DFT results

Compound, Symmetry, Case, Theory, Remark, Result
an isolated pair of neutral P and Pd atoms, -, "lowest electronic state found, spin-unrestricted", scalar-relativistic r2SCAN, -, twice the total spin projection (2S_z) at 0.6 Å 1; twice the total spin projection (2S_z) at 0.7 Å 1; twice the total spin projection (2S_z) at 0.8 Å 1; twice the total spin projection (2S_z) at 0.9 Å 3; twice the total spin projection (2S_z) at 1 Å 3; twice the total spin projection (2S_z) at 1.1 Å 3
amorphous SiO₂ with Si-bound CH₃ groups at an areal density of 4.1 nm⁻², -, "reaction RuO4 → RuO4 (which only trades O with the surface, and is left with no bond to it), 1.45 nm² of surface per supercell", optB88-vdW//r2SCAN+rVV10, "r2SCAN+rVV10 missed its lab check on barriers; a lower path may exist; a lower, reacted state exists; may include the release of crowding strain; one patch of a glass that a learned potential made; the saddle may be that of another motion; the slab may have a lower form", E_a from the adsorbed state 2.51 eV
*Ir(CO) → *Ir + *CO on Ir(211), -, -, rev-vdW-DF2, this method missed its lab check, forward activation barrier from the adsorbed reactant 0.45 eV
gas-phase dissociative ionization e⁻ + BMe3 → BMe2 + CH3⁺ + 2 e⁻, -, -, CCSD(T)//ωB97X-D3(BJ), not checked against measurements, 0 K thermochemical threshold energy 14.21 eV
Al impurity in the Σ19 (116)[11̄0] symmetric tilt boundary of bcc molybdenum, -, "sitting substitutionally on Mo positions, solute excess counted as 1.63 solute atoms per nm²", r2SCAN + Landauer transport, this method missed its lab check on pure metals' clean boundaries; may not be converged, ΔRA relative to the clean boundary 0.065 fΩ m²; areal resistance 0.916 fΩ m²; mean electron reflectivity 53.1 %; Landauer conductance per unit cross-sectional area 0.5791 ×10¹⁵ S/m²
hexagonal close-packed ruthenium metal, -, P substitutional (P_Ru), r²SCAN, the same calculation in PBEsol missed its lab check, "lowest principal value of the force dipole tensor (positive when it dilates the crystal) -3.0 eV; P_2, elastic dipole tensor eigenvalue with P_1 ≤ P_2 ≤ P_3 (positive for expansion) -3.0 eV; P_1 (elastic dipole principal values ordered P_1 ≥ P_2 ≥ P_3, positive for dilatation of the crystal) -2.7 eV"
bromine–bismuth neutral-atom pair in isolation, -, energetically most favorable electronic state identified, scalar-relativistic r2SCAN, -, E(HOMO) at a distance of 2.4 Å -5.21 eV
a-Ga-Zn-O (cation ratio Ga:Zn = 5:1), -, "Ga atom (bonded to 5 O at 1.85 to 2.13 Å), non-defective cell, melt-quench realization 1", r²SCAN, such values missed their lab check; a learned potential made the glass, C_Q(⁷¹Ga) 12.8 MHz; quadrupolar asymmetry parameter η_Q 0.66
the gas-phase dissociative ionization e⁻ + AgCl(CNMe) → Ag(CNMe) + Cl⁺ + 2 e⁻, -, CNMe: methyl isocyanide, CCSD(T)//ωB97X-D3(BJ), not checked against measurements, 0 K thermochemical threshold energy 17.45 eV
a vacancy on an inner site of N in free-standing monolayer WSi2N4, -, -, HSE06, -, favored charge state with the Fermi energy at the gap centre 0.00 e; upper end of the range of stable charges 1 e; lower limit of the stable charge-state range -1 e
tantalum nitride Ta₄N₃, #139, "Al at an interstitial site (Alᵢ), ordered alloy", RPBE on r2SCAN geometries, not checked against measurements, heat of solution of Al from bulk aluminum 5.65 eV
pair of neutral Kr atoms in vacuum, -, "lowest potential curve found, separated-atom asymptote set to zero", scalar-relativistic Hartree-Fock, the same calculation in r2SCAN missed its lab check on noble gases' repulsion below 80 eV, interatomic potential at 3.5 Å 0.093 eV; interatomic potential at 3.75 Å 0.041 eV